First-principles data

Formula; Space group; Theory; Threshold energy for direct absorption of 1 per micrometer [eV]; Theoretical optical absorption onset relative to Eg [eV]; Threshold energy for direct absorption of 10 per micrometer [eV]; α at 589 nm (direct transitions only) [per μm]; Maximum theoretical PV efficiency for a 0.5-micrometer-thick absorber (direct absorption only) [%]
Zn2MoO4(SeO3); No. 4; r²SCAN shifted to the HSE06 gap; 5.36; 0.06; 5.47; 0.00; 0.0